First-principles data

PBEsol ΔSCF on r2SCAN+rVV10 geometries run on dried amorphous SiO2 surface with strained, exposed Si and a free OH density of 1.4 nm⁻², O atom (bonded to H and O, and to Si of the surface; donating an H bond to O) of intact adsorbed H2O2, adsorbate coverage of 0.69 per nm² (remark: its lab check passed, but had no case like this; one small patch, and a learned potential made the glass; the surface is metastable, as it has a lower form; less sure, as electrons probably drifted into a level that the hole pulls down) finished: core-level O 1s binding energy (from the vacuum level of the adsorbate-free surface, calibrated to one measured line) = 541.62 eV, core-level O 1s binding-energy shift (relative to the substrate's own line) = 3.45 eV